First-principles data

aminated m-HfO2(001) surface with bridging NH2 and bridging OH coverages of 3.8 and 3.8 nm⁻², respectively, C atom (bonded to O and 2 C; one of 2 alike) of intact adsorbed acetylacetone (enol), adsorbed at an areal density of 0.95/nm² | HSE06 ΔSCF on r2SCAN+rVV10 geometries (remark: its lab check passed, but had no case like this; the surface is metastable, as it has a lower form; at best metastable, as a reacted form is lower; less sure, as electrons probably drifted into a level that the hole pulls down) | core-level C 1s binding energy (from the vacuum level of the adsorbate-free surface, calibrated to one measured line) 292.51 eV